Simulation summary

formula & case & method & remark & CTL (+2/+1) relative to the m-HfO2 VBM [eV] & CTL (+1/0) relative to the m-HfO2 VBM [eV] & CTL (0/-1) relative to the m-HfO2 VBM [eV] \\
\hline
interstitial O near the monoclinic HfO2(001)/amorphous SiO2 interface & 6.3 Å into the monoclinic HfO2 from interface 1, bonded to 3 Hf + 1 O at charge +2, bonded to 3 Hf at charge -2 & TASK & one site in one model; a metastable level in HSE06; the same calculation in HSE06 missed its lab check & 0.81 & 0.39 & 1.82 \\